Simulation summary

| crystal | system | functional | remark | result |
|---|---|---|---|---|
| amorphous-phase InGaZnO₄ | O atom (bonded to 1 In, 1 Ga and 2 Zn; 3.99 Å from the defect) at an O vacancy holding one H (charge -1; as H on metal; the missing O was bonded to 2 In and 1 Zn; nearest metals In at 2.0 Å, In at 2.1 Å, Zn at 2.4 Å, Ga at 2.8 Å and Ga at 2.9 Å) | DFT (r2SCAN) | not checked against measurements; a learned potential made the glass; metals trap two of the electrons, and in HSE06 such forms are almost never as stable as charge +1; without the cell's charged background, about 0.2 eV higher per unit of positive charge; with the core hole its sign may differ | O 1s binding energy shift in the initial-state approximation, relative to the O mean in the pristine film 0.45 eV; defect-induced initial-state shift in the O 1s binding energy of the same atom 0.19 eV |
| missing O atom near the interface of noncrystalline Al₂O₃ with the β-Ga₂O₃(2̄01) surface | 6.0 Å into the β-Ga2O3 from interface 2, at a site bonded to 4 Ga | hybrid DFT (HSE06) | one site in one model; this method missed its lab check | isotropic 69Ga hyperfine parameter at the most spin-polarized atom in charge state +1 922.7 MHz |